Hg1 K2 Se4 Sn1 (space group I-42m), +1.5% equibiaxial strain in (001) by PET-MAD-S 1.6 (machine-learned potential) => E_strain 1.764 meV/atom, mean in-plane stress σ_∥ (positive = tensile) 0.641 GPa